ScMoN₂ (No. 166) by r²SCAN -> quadrupole coupling size (Mo) 1.96 MHz, highest NQR line (Mo) 0.582 MHz, field gradient Vzz (N) -0.24 ×10²¹ V/m², field gradient's asymmetry (N) 0.18, quadrupole coupling size (N) 0.117 MHz, highest NQR line (N) 0.093 MHz
Li₂RhGe₂ (No. 166) by r²SCAN -> width of hyperbolic range 0.00 eV, mean interband ε2 from 800 to 2500 nm 12